[HSE06 hybrid DFT] NbCoP [P-62m, #189]: density of electronic states g(E) within roughly 0.2 eV on either side of the Fermi level = 0.458 states/eV per atom
[r2SCAN meta-GGA] SrMg5 [F-43m, #216]: density of electronic states g(E) within roughly 0.2 eV on either side of the Fermi level = 0.497 states/eV per atom, orientationally averaged unscreened plasma frequency = 4.994 eV, direction-averaged ρλ = 15.50 10⁻¹⁶ Ω m²